Calculated properties

PtCo3Si2 in No. 26 by PBEsol -> ρ 10.40 g cm⁻³, mean nearest-neighbour (NN) spacing 2.286 Å, unit cell dimension a 3.736 Å, unit cell dimension b 7.101 Å, c-axis length 5.150 Å, average distance d_avg from Pt to the 13 nearest atoms 2.637 Å
Ta2Nb5MoAsP7 in No. 8, middle pair by PBEsol (remark: doubtful) -> energy change ΔE on forming the pair from isolated defects -0.002 eV
CaMgB8 in No. 31 by PBEsol -> average volume per atom 9.3 Å³/atom
germanium(II) selenide (GeSe), Al_{Ge} in a sheet, x_Al = 6.25% by HSE06 (remark: doubtful) -> ionization potential (IP) 5.10 eV
CsSiTe3 in No. 9 by HSE06 -> unit cell dimension a 8.757 Å, unit cell dimension b 14.11 Å, c-axis length 13.65 Å
La8Sb5Te in I-4, Mo substituting for Sb (site 2 of 2), 1 in 10 by MVS -> density of states within about 0.4 eV of the Fermi energy 0.821 states/eV per atom
RuSn4 in Ccce, (110) surface, 5.5 Å film by HSE06 -> vacuum work function 4.52 eV
A15 Cr3Ge, Sn_{Ge}, 1 out of 8 by vdW-DF-cx -> density of states within about 0.4 eV of the Fermi energy 0.790 states/eV per atom